Relaxed structures from a DFT study of interstitial O at the (011) twin boundary in MnP-type NiSi

They can include metastable forms and reference structures, such as a clean host or a free molecule. Learned potentials proposed many of the starting structures, and made any amorphous part.

A periodic cell (80 Ni, 1 O and 80 Si atoms), relaxed in r2SCAN with the first 24 atoms held:
161
Lattice="5.111 6.4961 0 -5.111 6.4961 0 0 0 28.746" pbc="T T T"
Ni 1.278 2.086 0
Ni -1.278 2.733 0
Ni -1.278 5.334 0
Ni 3.833 5.334 0
Ni -3.833 5.981 0
Ni 1.278 5.981 0
Ni 1.278 8.582 0
Ni -1.278 9.229 0
Si -0.401 0.762 0.951
Si 0.401 4.01 0.951
Si -0.401 7.258 0.951
Si 0.401 10.507 0.951
Si -2.846 5.54 1.96
Si 2.265 5.54 1.96
Si -2.265 8.788 1.96
Si 2.846 8.788 1.96
Si -0.291 2.292 26.787
Si 0.291 5.54 26.787
Si -0.291 8.788 26.787
Si 0.291 12.036 26.787
Si -2.956 4.011 27.796
Si 2.155 4.01 27.796
Si -2.155 7.258 27.796
Si 2.956 7.258 27.796
Ni -1.217 4.212 2.671
Ni -3.894 7.458 2.676
Ni 1.217 7.458 2.678
Ni -1.219 10.71 2.682
Ni 1.319 3.666 3.067
Ni -1.319 6.909 3.064
Ni 3.794 6.914 3.069
Ni 1.313 10.16 3.061
Si -0.338 2.346 3.824
Si 0.34 5.59 3.835
Si -0.352 8.839 3.824
Si 0.343 12.088 3.84
Si -2.198 3.986 4.769
Si 2.925 3.991 4.786
Si -2.933 7.235 4.779
Si 2.175 7.227 4.78
Ni 1.243 2.689 5.586
Ni -1.255 5.933 5.573
Ni 3.867 5.939 5.582
Ni 1.224 9.185 5.561
Ni -1.322 2.094 5.878
Ni 1.311 5.346 5.913
Ni -3.8 5.351 5.923
Ni -1.326 8.593 5.904
Si 0.359 0.803 6.686
Si -0.393 4.041 6.66
Si 0.341 7.29 6.668
Si -0.372 10.542 6.689
Si 2.173 8.906 7.613
Si -2.195 5.666 7.666
Si 2.942 5.665 7.678
Si -2.899 8.9 7.658
Ni 1.208 4.351 8.345
Ni 3.854 7.641 8.368
Ni 1.244 10.83 8.42
Ni -1.234 7.603 8.45
Ni -1.341 3.757 8.743
Ni 1.298 6.991 8.73
Ni -3.817 7.007 8.774
Ni -1.286 10.315 8.789
Si 0.33 2.46 9.557
Si -0.377 5.676 9.581
Si 0.379 8.967 9.586
Si -0.346 12.238 9.65
Si 2.164 4.003 10.335
Si 2.624 7.568 10.43
Si -2.905 4.116 10.513
Si -2.187 7.299 10.523
O 3.835 6.469 10.98
Ni -1.184 9.176 11.202
Ni -1.266 2.832 11.291
Ni 1.118 5.998 11.314
Ni -3.767 5.984 11.352
Ni 1.282 2.145 11.635
Ni -1.335 5.463 11.71
Ni 1.324 8.832 11.815
Si -0.313 0.722 12.325
Ni 2.605 4.214 12.418
Si -0.3 7.399 12.426
Si 0.043 10.784 12.416
Si 0.265 4.099 12.461
Si 2.997 8.96 13.416
Si -2.95 5.735 13.463
Si -2.165 8.864 13.519
Si 2.152 5.925 13.567
Ni 1.275 10.238 14.303
Ni -1.264 4.397 14.381
Ni -1.257 6.998 14.428
Ni 3.887 7.069 14.37
Ni 1.263 3.746 14.474
Ni 1.282 7.712 14.518
Ni -3.788 7.634 14.552
Ni -1.278 10.922 14.555
Si 0.407 12.194 15.34
Si -0.394 2.483 15.37
Si 0.403 5.725 15.38
Si -0.39 8.991 15.393
Si -2.828 4.154 16.301
Si 2.262 4.201 16.41
Si -2.238 7.44 16.399
Si 2.891 7.426 16.371
Ni 1.229 2.275 17.105
Ni -1.222 5.503 17.103
Ni 3.916 5.488 17.118
Ni 1.242 8.746 17.1
Ni -1.308 2.817 17.484
Ni -3.783 6.046 17.45
Ni 1.33 6.071 17.494
Ni -1.3 9.31 17.505
Si -0.329 0.878 18.239
Si 0.382 10.616 18.245
Si 0.353 4.138 18.255
Si -0.337 7.375 18.257
Si -2.186 5.735 19.19
Si 2.935 5.731 19.202
Si -2.919 8.988 19.201
Si 2.197 8.98 19.198
Ni -1.234 3.788 19.99
Ni -3.863 7.034 19.988
Ni 1.252 7.031 19.996
Ni -1.23 10.282 19.994
Ni 1.323 4.374 20.336
Ni -1.312 7.622 20.328
Ni 3.805 7.621 20.32
Ni 1.328 10.869 20.327
Si 0.368 2.426 21.098
Si -0.361 5.675 21.099
Si 0.373 8.92 21.098
Si -0.355 12.17 21.098
Si -2.186 4.048 22.066
Si 2.928 4.051 22.068
Si -2.913 7.297 22.066
Si 2.202 7.297 22.067
Ni -1.232 2.101 22.837
Ni -3.866 5.35 22.838
Ni 1.244 5.351 22.836
Ni -1.232 8.598 22.835
Ni 1.319 2.689 23.172
Ni -1.31 5.936 23.176
Ni 3.803 5.936 23.175
Ni 1.32 9.184 23.176
Si 0.374 0.74 23.968
Si -0.365 3.987 23.968
Si 0.373 7.235 23.968
Si -0.365 10.482 23.969
Si -2.9 5.591 24.917
Si 2.212 5.591 24.915
Si -2.206 8.839 24.913
Si 2.905 8.84 24.915
Ni 1.242 3.663 25.682
Ni -1.237 6.91 25.682
Ni 3.874 6.91 25.682
Ni 1.242 10.158 25.683
Ni -1.336 4.212 26.068
Ni -3.772 7.46 26.07
Ni 1.339 7.46 26.069
Ni -1.336 10.707 26.068

A periodic cell (80 Ni and 80 Si atoms), relaxed in r2SCAN with the first 24 atoms held:
160
Lattice="5.111 6.4961 0 -5.111 6.4961 0 0 0 28.746" pbc="T T T"
Ni 1.278 2.086 0
Ni -1.278 2.733 0
Ni -1.278 5.334 0
Ni 3.833 5.334 0
Ni -3.833 5.981 0
Ni 1.278 5.981 0
Ni 1.278 8.582 0
Ni -1.278 9.229 0
Si -0.401 0.762 0.951
Si 0.401 4.01 0.951
Si -0.401 7.258 0.951
Si 0.401 10.507 0.951
Si -2.846 5.54 1.96
Si 2.265 5.54 1.96
Si -2.265 8.788 1.96
Si 2.846 8.788 1.96
Si -0.291 2.292 26.787
Si 0.291 5.54 26.787
Si -0.291 8.788 26.787
Si 0.291 12.036 26.787
Si -2.956 4.011 27.796
Si 2.155 4.01 27.796
Si -2.155 7.258 27.796
Si 2.956 7.258 27.796
Ni -1.219 4.207 2.677
Ni -3.891 7.46 2.684
Ni 1.216 7.458 2.681
Ni -1.219 10.704 2.685
Ni 1.315 3.661 3.071
Ni -1.319 6.91 3.068
Ni 3.795 6.909 3.061
Ni 1.315 10.155 3.067
Si -0.343 2.338 3.834
Si 0.338 5.589 3.829
Si -0.342 8.833 3.838
Si 0.351 12.087 3.827
Si -2.189 3.972 4.778
Si 2.925 3.964 4.785
Si -2.927 7.225 4.789
Si 2.182 7.219 4.78
Ni 3.872 5.919 5.548
Ni 1.241 2.669 5.596
Ni -1.246 5.923 5.583
Ni 1.242 9.165 5.591
Ni -1.319 2.078 5.902
Ni -3.787 5.338 5.907
Ni 1.309 5.329 5.897
Ni -1.312 8.576 5.918
Si 0.341 0.769 6.707
Si -0.391 4.028 6.669
Si 0.363 7.27 6.698
Si -0.359 10.54 6.673
Si 2.932 5.666 7.626
Si -2.192 5.652 7.672
Si -2.898 8.877 7.66
Si 2.195 8.879 7.663
Ni 1.223 4.341 8.335
Ni 1.243 10.829 8.409
Ni -1.225 7.59 8.454
Ni 3.868 7.604 8.457
Ni -1.271 10.286 8.748
Ni -1.33 3.755 8.762
Ni -3.811 6.995 8.772
Ni 1.324 6.989 8.773
Si 0.37 2.478 9.556
Si -0.356 5.679 9.582
Si 0.411 8.951 9.588
Si -0.381 12.214 9.643
Si 2.239 4.091 10.31
Si -2.924 4.099 10.515
Si -2.221 7.287 10.514
Si 2.883 7.287 10.566
Ni -1.198 9.157 11.188
Ni -1.259 2.77 11.273
Ni -3.892 6.006 11.311
Ni 1.206 6.019 11.308
Ni 1.312 2.183 11.646
Ni -1.344 5.458 11.688
Ni 1.315 8.812 11.762
Si -0.351 0.824 12.339
Si 0.249 4.098 12.448
Ni 2.62 4.246 12.405
Si -0.295 7.393 12.415
Si -0.003 10.788 12.383
Si -2.985 5.77 13.421
Si 2.96 9.033 13.415
Si 2.183 5.987 13.52
Si -2.16 8.899 13.504
Ni 1.243 10.296 14.294
Ni 1.259 3.796 14.45
Ni -1.284 4.457 14.363
Ni -1.28 7.031 14.413
Ni 3.873 7.126 14.387
Ni -3.827 7.678 14.459
Ni 1.267 7.753 14.483
Ni -1.292 10.961 14.555
Si 0.394 12.25 15.333
Si -0.405 2.544 15.352
Si 0.402 5.771 15.354
Si -0.404 9.025 15.38
Si -2.848 4.2 16.29
Si 2.247 4.242 16.396
Si -2.268 7.478 16.373
Si 2.879 7.474 16.371
Ni 1.212 2.314 17.089
Ni -1.234 5.546 17.073
Ni 3.902 5.534 17.105
Ni 1.226 8.787 17.087
Ni -3.797 6.086 17.447
Ni -1.32 2.863 17.472
Ni 1.317 6.111 17.478
Ni -1.316 9.347 17.489
Si -0.342 0.921 18.233
Si 0.341 4.182 18.243
Si -0.353 7.41 18.241
Si 0.365 10.653 18.236
Si -2.193 5.763 19.174
Si 2.925 5.763 19.191
Si -2.932 9.017 19.189
Si 2.188 9.009 19.188
Ni -1.242 3.817 19.98
Ni -3.872 7.062 19.978
Ni 1.24 7.06 19.984
Ni -1.241 10.311 19.982
Ni 1.314 4.401 20.325
Ni -1.321 7.649 20.315
Ni 3.795 7.648 20.316
Ni 1.319 10.896 20.317
Si 0.361 2.452 21.093
Si -0.37 5.702 21.092
Si 0.363 8.947 21.09
Si -0.363 12.195 21.091
Si -2.193 4.063 22.058
Si 2.92 4.066 22.059
Si -2.919 7.312 22.057
Si 2.193 7.313 22.058
Ni -1.238 2.116 22.831
Ni -3.872 5.365 22.832
Ni 1.237 5.366 22.83
Ni -1.239 8.613 22.829
Ni 1.315 2.702 23.169
Ni -1.316 5.949 23.171
Ni 3.797 5.95 23.17
Ni 1.314 9.197 23.17
Si 0.369 0.752 23.965
Si -0.369 3.999 23.964
Si 0.368 7.248 23.965
Si -0.369 10.495 23.965
Si -2.903 5.596 24.912
Si 2.208 5.595 24.91
Si -2.208 8.843 24.91
Si 2.903 8.843 24.911
Ni 1.24 3.666 25.68
Ni -1.239 6.914 25.681
Ni 3.872 6.913 25.681
Ni 1.239 10.162 25.68
Ni -1.338 4.214 26.066
Ni -3.773 7.463 26.067
Ni 1.338 7.462 26.067
Ni -1.338 10.709 26.066

A slab (80 Ni, 1 O and 80 Si atoms), relaxed in r2SCAN with the first 24 atoms held:
161
Lattice="5.111 6.4961 0 -5.111 6.4961 0 0 0 40.47" pbc="T T F"
Si -0.293 2.347 19.711
Si 0.298 5.595 19.711
Si -0.293 8.843 19.711
Si 0.298 12.091 19.711
Si -2.95 4.055 20.719
Si 2.161 4.055 20.719
Si -2.156 7.303 20.719
Si 2.955 7.303 20.719
Ni 1.278 2.13 21.662
Ni -1.276 2.772 21.68
Ni -1.273 5.379 21.662
Ni 3.838 5.378 21.662
Ni -3.829 6.02 21.68
Ni 1.282 6.02 21.68
Ni 1.278 8.627 21.662
Ni -1.276 9.268 21.68
Si -0.399 0.802 22.62
Si 0.404 4.05 22.62
Si -0.399 7.298 22.62
Si 0.404 10.546 22.62
Si -2.842 5.568 23.636
Si 2.269 5.568 23.636
Si -2.263 8.816 23.636
Si 2.848 8.816 23.636
O -3.029 6.955 5.137
Si -2.744 8.318 6.139
Si 2.194 5.656 6.538
Si -2.982 5.869 6.455
Si 2.92 8.925 6.525
Ni 1.327 3.644 7.141
Ni 1.263 10.286 7.184
Ni 3.821 7.021 7.322
Ni -1.417 4.396 7.37
Ni -1.285 6.987 7.457
Ni -1.319 10.902 7.484
Ni 1.321 7.597 7.557
Ni -3.826 7.575 7.905
Si 0.341 5.581 8.136
Si -0.395 8.965 8.12
Si -0.389 2.527 8.242
Si 0.318 12.12 8.196
Si -2.863 4.161 9.209
Si 2.242 4.179 9.167
Si 2.893 7.472 9.293
Si -2.153 7.511 9.406
Ni -1.224 5.513 10.006
Ni 3.858 5.516 10.037
Ni 1.223 8.773 10.034
Ni 1.227 2.312 10.073
Ni -3.805 6.106 10.271
Ni 1.305 6.079 10.289
Ni -1.308 2.852 10.393
Ni -1.298 9.384 10.354
Si -0.347 0.902 11.132
Si 0.364 4.178 11.137
Si -0.333 7.412 11.146
Si 0.381 10.682 11.117
Si -2.213 5.793 12.065
Si 2.894 5.796 12.081
Si -2.905 9.062 12.112
Si 2.19 9.057 12.102
Ni -1.24 3.861 12.891
Ni -3.865 7.107 12.881
Ni 1.24 7.109 12.889
Ni -1.23 10.365 12.878
Ni 1.319 4.453 13.224
Ni -1.313 7.682 13.225
Ni 3.795 7.692 13.208
Ni 1.319 10.937 13.221
Si 0.365 2.502 13.997
Si -0.366 5.741 13.998
Si 0.357 8.997 14.003
Si -0.358 12.247 13.992
Si -2.194 4.114 14.968
Si 2.922 4.114 14.96
Si -2.919 7.362 14.965
Si 2.198 7.363 14.967
Ni -1.235 2.168 15.738
Ni -3.872 5.414 15.744
Ni 1.242 5.415 15.739
Ni -1.238 8.661 15.745
Ni 1.317 2.75 16.085
Ni -1.314 6 16.082
Ni 3.801 5.999 16.079
Ni 1.316 9.246 16.087
Si 0.369 0.803 16.878
Si -0.365 4.051 16.875
Si 0.371 7.297 16.877
Si -0.368 10.546 16.878
Si -2.902 5.649 17.828
Si 2.211 5.648 17.824
Si -2.205 8.897 17.829
Si 2.908 8.896 17.825
Ni 1.242 3.718 18.599
Ni -1.237 6.965 18.599
Ni 3.874 6.965 18.601
Ni 1.242 10.214 18.6
Ni -1.333 4.27 18.978
Ni -3.772 7.519 18.981
Ni 1.339 7.518 18.979
Ni -1.334 10.766 18.98
Ni -1.215 4.239 24.355
Ni -3.89 7.487 24.355
Ni 1.221 7.486 24.355
Ni -1.215 10.735 24.355
Ni 1.318 3.692 24.743
Ni -1.312 6.94 24.744
Ni 3.799 6.94 24.743
Ni 1.318 10.188 24.743
Si -0.34 2.371 25.516
Si 0.346 5.619 25.516
Si -0.34 8.867 25.515
Si 0.346 12.116 25.516
Si -2.186 4.018 26.464
Si 2.925 4.019 26.464
Si -2.919 7.266 26.464
Si 2.192 7.267 26.465
Ni 1.244 2.715 27.267
Ni -1.238 5.964 27.267
Ni 3.873 5.963 27.267
Ni 1.244 9.212 27.267
Ni -1.315 2.133 27.596
Ni -3.79 5.381 27.596
Ni 1.321 5.381 27.596
Ni -1.315 8.629 27.596
Si 0.357 0.827 28.376
Si -0.351 4.076 28.376
Si 0.357 7.323 28.376
Si -0.351 10.572 28.376
Si -2.192 5.676 29.345
Si 2.919 5.677 29.345
Si -2.913 8.924 29.345
Si 2.198 8.924 29.345
Ni 1.252 4.367 30.131
Ni -1.246 7.615 30.131
Ni 3.865 7.615 30.132
Ni 1.252 10.863 30.131
Ni -1.32 3.786 30.439
Ni -3.785 7.034 30.439
Ni 1.326 7.034 30.439
Ni -1.32 10.282 30.439
Si 0.34 2.474 31.21
Si -0.334 5.722 31.21
Si 0.339 8.971 31.21
Si -0.333 12.218 31.21
Si -2.898 3.957 32.262
Si 2.213 3.957 32.262
Si -2.207 7.204 32.262
Si 2.904 7.204 32.262
Ni -1.206 2.644 32.953
Ni -3.899 5.893 32.953
Ni 1.211 5.893 32.953
Ni -1.206 9.141 32.953
Ni 1.279 2.01 33.19
Ni -1.273 5.258 33.189
Ni 3.839 5.258 33.189
Ni 1.279 8.506 33.189
Si -0.4 0.708 33.965
Si 0.406 3.956 33.966
Si -0.4 7.204 33.965
Si 0.406 10.452 33.965

A slab (80 Ni, 1 O and 80 Si atoms), relaxed in r2SCAN with the first 24 atoms held:
161
Lattice="5.111 6.4961 0 -5.111 6.4961 0 0 0 40.47" pbc="T T F"
Si -0.293 2.347 19.711
Si 0.298 5.595 19.711
Si -0.293 8.843 19.711
Si 0.298 12.091 19.711
Si -2.95 4.055 20.719
Si 2.161 4.055 20.719
Si -2.156 7.303 20.719
Si 2.955 7.303 20.719
Ni 1.278 2.13 21.662
Ni -1.276 2.772 21.68
Ni -1.273 5.379 21.662
Ni 3.838 5.378 21.662
Ni -3.829 6.02 21.68
Ni 1.282 6.02 21.68
Ni 1.278 8.627 21.662
Ni -1.276 9.268 21.68
Si -0.399 0.802 22.62
Si 0.404 4.05 22.62
Si -0.399 7.298 22.62
Si 0.404 10.546 22.62
Si -2.842 5.568 23.636
Si 2.269 5.568 23.636
Si -2.263 8.816 23.636
Si 2.848 8.816 23.636
O -1.657 8.687 4.911
Si -2.225 8.974 6.316
Si 2.942 8.947 6.533
Si -2.953 5.721 6.566
Si 2.153 5.704 6.557
Ni 1.285 3.761 7.292
Ni -1.272 7.014 7.307
Ni 3.829 7.015 7.292
Ni 1.278 10.254 7.3
Ni -1.35 4.383 7.513
Ni -3.748 7.642 7.508
Ni 1.341 7.645 7.547
Ni -1.348 10.895 7.505
Si -0.335 2.453 8.207
Si 0.333 5.697 8.215
Si -0.383 8.957 8.179
Si 0.337 12.207 8.215
Si -2.883 4.213 9.27
Si 2.231 4.231 9.257
Si -2.214 7.451 9.264
Si 2.895 7.474 9.274
Ni 1.241 2.29 10.013
Ni 3.883 5.538 10.038
Ni 1.228 8.783 10.028
Ni -1.23 5.519 10.055
Ni 1.306 6.115 10.342
Ni -1.311 9.353 10.321
Ni -1.3 2.859 10.354
Ni -3.801 6.103 10.351
Si -0.342 0.929 11.133
Si 0.373 4.168 11.133
Si -0.363 7.422 11.133
Si 0.354 10.662 11.127
Si -2.202 5.808 12.105
Si 2.909 5.811 12.093
Si -2.91 9.047 12.088
Si 2.202 9.057 12.089
Ni -1.234 3.866 12.884
Ni -3.872 7.109 12.896
Ni 1.239 7.115 12.881
Ni -1.241 10.358 12.875
Ni 1.323 4.446 13.218
Ni -1.316 7.695 13.22
Ni 3.797 7.701 13.208
Ni 1.313 10.943 13.212
Si 0.368 2.503 13.997
Si -0.357 5.75 14
Si 0.362 9 13.998
Si -0.365 12.248 13.997
Si -2.194 4.117 14.963
Si 2.92 4.112 14.962
Si -2.914 7.365 14.972
Si 2.199 7.364 14.96
Ni -1.236 2.171 15.735
Ni -3.871 5.417 15.738
Ni 1.243 5.416 15.739
Ni -1.235 8.664 15.743
Ni 1.317 2.752 16.086
Ni -1.311 5.999 16.087
Ni 3.798 5.997 16.084
Ni 1.317 9.247 16.083
Si 0.366 0.804 16.877
Si -0.365 4.051 16.877
Si 0.372 7.299 16.876
Si -0.364 10.547 16.877
Si -2.904 5.649 17.825
Si 2.209 5.648 17.826
Si -2.203 8.897 17.827
Si 2.908 8.896 17.823
Ni 1.242 3.717 18.601
Ni -1.237 6.965 18.601
Ni 3.873 6.965 18.602
Ni 1.243 10.213 18.6
Ni -1.333 4.27 18.977
Ni -3.773 7.518 18.978
Ni 1.339 7.518 18.977
Ni -1.334 10.766 18.979
Ni -1.215 4.238 24.356
Ni -3.89 7.486 24.355
Ni 1.221 7.486 24.355
Ni -1.215 10.735 24.355
Ni 1.318 3.692 24.743
Ni -1.312 6.94 24.743
Ni 3.799 6.94 24.743
Ni 1.318 10.188 24.743
Si -0.34 2.37 25.516
Si 0.346 5.619 25.515
Si -0.34 8.867 25.515
Si 0.346 12.115 25.516
Si -2.186 4.018 26.464
Si 2.925 4.018 26.464
Si -2.919 7.266 26.464
Si 2.192 7.266 26.464
Ni 1.243 2.715 27.267
Ni -1.238 5.963 27.267
Ni 3.873 5.963 27.267
Ni 1.244 9.211 27.267
Ni -1.315 2.132 27.596
Ni -3.79 5.38 27.596
Ni 1.321 5.38 27.596
Ni -1.315 8.629 27.596
Si 0.357 0.827 28.376
Si -0.351 4.075 28.376
Si 0.357 7.323 28.376
Si -0.351 10.571 28.376
Si -2.192 5.676 29.345
Si 2.919 5.676 29.345
Si -2.913 8.924 29.345
Si 2.198 8.924 29.345
Ni 1.252 4.366 30.131
Ni -1.246 7.614 30.131
Ni 3.865 7.614 30.131
Ni 1.252 10.863 30.131
Ni -1.32 3.785 30.439
Ni -3.785 7.034 30.439
Ni 1.326 7.034 30.439
Ni -1.32 10.282 30.439
Si 0.34 2.474 31.21
Si -0.334 5.721 31.21
Si 0.34 8.97 31.21
Si -0.334 12.218 31.21
Si -2.899 3.956 32.262
Si 2.212 3.956 32.261
Si -2.207 7.203 32.261
Si 2.904 7.203 32.262
Ni -1.206 2.643 32.952
Ni -3.9 5.892 32.953
Ni 1.211 5.892 32.953
Ni -1.206 9.14 32.953
Ni 1.278 2.009 33.189
Ni -1.273 5.257 33.189
Ni 3.838 5.257 33.189
Ni 1.278 8.505 33.189
Si -0.4 0.707 33.965
Si 0.406 3.955 33.965
Si -0.401 7.203 33.965
Si 0.406 10.451 33.965

A slab (80 Ni, 1 O and 80 Si atoms), relaxed in r2SCAN with the first 24 atoms held:
161
Lattice="5.111 6.4961 0 -5.111 6.4961 0 0 0 40.47" pbc="T T F"
Si -0.293 2.347 19.711
Si 0.298 5.595 19.711
Si -0.293 8.843 19.711
Si 0.298 12.091 19.711
Si -2.95 4.055 20.719
Si 2.161 4.055 20.719
Si -2.156 7.303 20.719
Si 2.955 7.303 20.719
Ni 1.278 2.13 21.662
Ni -1.276 2.772 21.68
Ni -1.273 5.379 21.662
Ni 3.838 5.378 21.662
Ni -3.829 6.02 21.68
Ni 1.282 6.02 21.68
Ni 1.278 8.627 21.662
Ni -1.276 9.268 21.68
Si -0.399 0.802 22.62
Si 0.404 4.05 22.62
Si -0.399 7.298 22.62
Si 0.404 10.546 22.62
Si -2.842 5.568 23.636
Si 2.269 5.568 23.636
Si -2.263 8.816 23.636
Si 2.848 8.816 23.636
Si -2.957 5.706 6.5
Si 2.154 5.706 6.501
Si -2.151 8.955 6.502
Si 2.96 8.955 6.502
Ni 1.283 3.759 7.285
Ni -1.279 7.008 7.284
Ni 3.832 7.008 7.284
Ni 1.283 10.256 7.285
Ni -1.344 4.396 7.513
Ni -3.764 7.644 7.512
Ni 1.347 7.644 7.512
Ni -1.344 10.893 7.513
Si -0.348 2.459 8.21
Si 0.351 5.707 8.21
Si -0.348 8.955 8.21
Si 0.351 12.203 8.21
Si -2.886 4.221 9.26
Si 2.225 4.221 9.26
Si -2.222 7.469 9.259
Si 2.889 7.469 9.26
Ni 1.232 2.287 10.026
Ni -1.229 5.535 10.026
Ni 3.882 5.535 10.026
Ni 1.233 8.783 10.026
Ni -1.306 2.862 10.343
Ni -3.802 6.11 10.344
Ni 1.309 6.11 10.344
Ni -1.306 9.358 10.343
Si -0.356 0.925 11.128
Si 0.359 4.173 11.128
Si -0.356 7.421 11.128
Si 0.359 10.669 11.128
Si -2.198 5.814 12.092
Si 2.913 5.814 12.092
Si -2.91 9.062 12.092
Si 2.202 9.062 12.092
Ni -1.237 3.87 12.88
Ni -3.87 7.119 12.88
Ni 1.241 7.119 12.881
Ni -1.237 10.367 12.88
Ni 1.318 4.455 13.207
Ni -1.315 7.703 13.208
Ni 3.796 7.703 13.208
Ni 1.318 10.951 13.207
Si 0.364 2.511 13.997
Si -0.361 5.758 13.997
Si 0.364 9.007 13.998
Si -0.36 12.254 13.997
Si -2.194 4.118 14.961
Si 2.917 4.118 14.961
Si -2.913 7.366 14.961
Si 2.198 7.366 14.961
Ni -1.237 2.172 15.737
Ni -3.871 5.42 15.737
Ni 1.24 5.421 15.736
Ni -1.237 8.669 15.737
Ni 1.316 2.752 16.084
Ni -1.312 6.001 16.084
Ni 3.798 6.001 16.084
Ni 1.316 9.249 16.085
Si 0.368 0.806 16.875
Si -0.364 4.054 16.875
Si 0.368 7.302 16.876
Si -0.364 10.55 16.875
Si -2.904 5.649 17.825
Si 2.207 5.648 17.824
Si -2.203 8.897 17.824
Si 2.908 8.897 17.825
Ni 1.242 3.716 18.6
Ni -1.238 6.965 18.6
Ni 3.873 6.965 18.6
Ni 1.242 10.213 18.6
Ni -1.334 4.271 18.977
Ni -3.773 7.519 18.977
Ni 1.339 7.519 18.977
Ni -1.334 10.767 18.977
Ni -1.215 4.238 24.352
Ni -3.89 7.487 24.357
Ni 1.221 7.489 24.356
Ni -1.214 10.735 24.358
Ni 1.319 3.692 24.744
Ni -1.313 6.939 24.74
Ni 3.799 6.941 24.746
Ni 1.317 10.188 24.744
Si -0.341 2.373 25.517
Si 0.346 5.621 25.509
Si -0.343 8.865 25.52
Si 0.347 12.117 25.521
Si -2.188 4.02 26.462
Si 2.932 4.021 26.467
Si -2.913 7.27 26.465
Si 2.19 7.27 26.466
Ni 1.251 2.719 27.262
Ni -1.234 5.966 27.26
Ni 3.872 5.969 27.272
Ni 1.239 9.212 27.26
Ni -1.318 2.14 27.599
Ni -3.785 5.387 27.601
Ni 1.324 5.382 27.584
Ni -1.311 8.633 27.611
Si 0.363 0.836 28.372
Si -0.34 4.079 28.364
Si 0.358 7.32 28.384
Si -0.34 10.578 28.385
Si -2.177 5.685 29.345
Si 2.901 5.684 29.346
Si 2.178 8.927 29.345
Si -2.911 8.935 29.352
Ni 1.244 4.374 30.145
Ni 3.861 7.619 30.107
Ni 1.264 10.879 30.148
Ni -1.24 7.622 30.152
Ni -1.317 3.768 30.4
Ni -3.777 7.048 30.429
Ni -1.316 10.292 30.437
Ni 1.312 7.045 30.458
Si 0.33 2.47 31.216
Si -0.361 5.71 31.24
Si 0.344 8.99 31.229
Si -0.34 12.241 31.185
Si -2.853 3.972 32.273
Si 2.235 3.963 32.261
Si -2.183 7.235 32.272
Si 2.906 7.232 32.255
Ni -3.897 5.915 32.896
Ni 1.222 5.907 32.926
Ni -1.193 2.651 32.991
Ni -1.191 9.154 32.987
Ni 1.284 2.029 33.193
Ni -1.296 5.311 33.24
Ni 3.847 5.281 33.169
Ni 1.29 8.534 33.213
Si -0.378 0.705 33.949
Si 0.413 4.003 33.905
Si 0.422 10.487 33.914
Si -0.31 7.248 34.103
O -1.068 6.529 35.264
